DFT results

With rev-vdW-DF2, we obtain for RuCl2(CO)3 adsorbed on the Ru(0001) surface precovered with 13.2 × 10^14 Al atoms/cm² (1.59 nm² of surface per periodic cell) (remark: an adsorbed state may be short-lived; it may split as it lands; the search may have missed a lower arrangement of the layer) a longest intra-adsorbate Ru-Cl bond length of 2.69 Å.